Calculated properties

CdSeSnTe [R3m], at the lattice parameters of SnZnSeTe by LDA -> density of states within about 0.2 eV of the Fermi energy 0.225 states/eV per atom, average electron speed at the Fermi level 6.357 10⁵ m/s
GeHgIr₄Mn₂ [R-3m], (0001) plane strained biaxially by +3%, remaining dimensions unchanged by LDA -> density of states within about 0.2 eV of the Fermi energy 0.651 states/eV per atom, spin polarisation near the Fermi level 84.20 %, largest local spin magnetic moment μ_spin 3.413 μB
MoN₃Ti₂ [Immm], at 12 GPa by PBEsol -> density of states within about 0.2 eV of the Fermi energy 0.435 states/eV per atom
Cr₃GaInMn [P4mm] by PBE -> density of states within about 0.2 eV of the Fermi energy 0.871 states/eV per atom
AsCr₆Si [Pm-3] by WC (remark: doubtful) -> density of states within about 0.2 eV of the Fermi energy 0.728 states/eV per atom
rutile WO2 [P42/mnm], +2.4% biaxial strain in the (001) plane, other dimensions held by PBEsol (remark: doubtful) -> density of states within about 0.2 eV of the Fermi energy 0.247 states/eV per atom, strain energy 29.10 meV atom⁻¹
FeMnNi₆ [P4/mmm], (100)-plane biaxial strain: +1% by LDA -> density of states within about 0.2 eV of the Fermi energy 0.716 states/eV per atom, spin polarisation near the Fermi level -40.45 %, largest local spin magnetic moment μ_spin 3.443 μB
CGe₂PbSi₂ [P3m1] by r2SCAN -> density of states within about 0.2 eV of the Fermi energy 0.045 states/eV per atom